Within r²SCAN+rVV10, Sn(OMe)4 adsorbed on α-cristobalite SiO2(101) with 4.9 single silanols per nm² (coverage 0.61 per nm², intact) is found to have a net Bader charge of the adsorbate of 0.00 e and an adsorption-induced vacuum level shift of -0.22 eV. CH3CH adsorbed on Ir(211) was studied in rev-vdW-DF2, where its net Bader charge of the adsorbate equals -0.15 e, its Δφ on adsorption at 1.09 nm² per adsorbate equals -0.37 eV and its largest harmonic frequency of the adsorbed species equals 3012 1/cm. Within rev-vdW-DF2, adsorbed cyclo-CCCHCHCHCH on the (10-15) surface of ruthenium is found to have a net Bader charge of the adsorbate of -0.74 e, a Δφ on adsorption at 1.35 nm² per adsorbate of -0.35 eV and a largest harmonic frequency of the adsorbed species of 3073 1/cm. Within r²SCAN+rVV10, the XeF2 adsorption complex on an isolated two-dimensional MoS2 single layer (coverage 0.72 per nm², intact) is found to have a net Bader charge of the adsorbate of -0.02 e and an adsorption-induced vacuum level shift of -0.01 eV. Ni(CH2CHCH2) adsorbed on Ni/Si-terminated NiSi(111) precovered with 13.0 Si per nm² (1.16 nm² cell) was studied in rev-vdW-DF2, where its net Bader charge of the adsorbate equals -0.76 e, its work function change upon adsorption, ΔΦ equals -0.36 eV and its largest harmonic frequency of the adsorbed species equals 3118 1/cm. Mo(NH3)Br3/β-Mo2N(001) (mixed Mo/N termination) was studied in rev-vdW-DF2 (remark: some starts fell apart, so it may be short-lived), where its net Bader charge of the adsorbate equals -0.63 e, its Δφ on adsorption at 1.08 nm² per adsorbate equals -0.30 eV and its largest harmonic frequency of the adsorbed species equals 3395 1/cm. atomic O on Cp-precovered Rh(111) (1.3 Cp/nm²) (1.57 nm² cell) was studied in rev-vdW-DF2, where its net Bader charge of the adsorbate equals -0.78 e, its work function change upon adsorption, ΔΦ equals 0.07 eV and its largest harmonic frequency of the adsorbed species equals 481 1/cm. Al(C2H5)3 on the Al/Ni-terminated (110) surface of NiAl at an initial CO coverage of 6.4 nm⁻² (0.94 nm² cell) was studied in rev-vdW-DF2, where its net Bader charge of the adsorbate equals 0.11 e, its work function change upon adsorption, ΔΦ equals -0.18 eV and its largest harmonic frequency of the adsorbed species equals 2997 1/cm. AlEt3 adsorbed on fluorinated α-Al2O3(0001), with 15.3 bridging F per nm² (coverage 0.73 per nm², intact) was studied in r²SCAN+rVV10, where its net Bader charge of the adsorbate equals 0.04 e and its adsorption-induced vacuum level shift equals 0.03 eV. CH3N(CH3)CH2C(CH3)(O)O adsorbed on Cu(111) was studied in rev-vdW-DF2, where its net Bader charge of the adsorbate equals -1.06 e, its Δφ on adsorption at 0.9 nm² per adsorbate equals -0.97 eV and its largest harmonic frequency of the adsorbed species equals 3025 1/cm. Within r²SCAN+rVV10, atomic N on the (2×1)-reconstructed silicon (100) surface whose dimers each carry one NH2 and one H, with NH2 always on the same side of the row (coverage 0.85 per nm²) (remark: the gap nearly closes, so it's sensitive to the cell and method; a bond of the surface opens) is found to have a net Bader charge of the adsorbate of -2.08 e, an adsorption-induced vacuum level shift of 0.13 eV and an adsorbate spin magnetic moment from Hirshfeld partitioning (absolute value) of 0.26 Bohr magnetons. hydrogen adatom on the (321) surface of molybdenum was studied in rev-vdW-DF2, where its net Bader charge of the adsorbate equals -0.46 e, its Δφ on adsorption at 1.11 nm² per adsorbate equals 0.10 eV and its largest harmonic frequency of the adsorbed species equals 1263 1/cm. Within r²SCAN+rVV10, OH on fluorinated TiO2(101) (anatase) carrying 5.2 terminal F and 5.2 bridging F per square nanometre (coverage 0.86 per nm², intact) is found to have a net Bader charge of the adsorbate of -0.06 e, an adsorption-induced vacuum level shift of -0.42 eV and an adsorbate spin magnetic moment from Hirshfeld partitioning (absolute value) of 0.76 Bohr magnetons.